{"compound": "MgZr₂N₃", "space_group": "Pnma, no. 62", "system": "Se interstitial (Seᵢ)", "method": "DFT-r2SCAN", "change in total cell magnetisation on addition of one selenium atom [Bohr magnetons]": 0.00}
{"compound": "rock-salt InAs", "system": "Se interstitial (Seᵢ)", "method": "DFT-r2SCAN", "change in total cell magnetisation on addition of one selenium atom [Bohr magnetons]": 0.00}